Computed values

We ran r²SCANh on CoTe7S7O29(SO3) (space group P1) (remark: the magnetic order is undecided) and found that its net magnetization is 0.1 μB per atom.
When Sr7ZrSi6O21 (space group R-3, No. 148) is calculated with DFT (r2SCAN), the calculated E_g is 5.2 eV.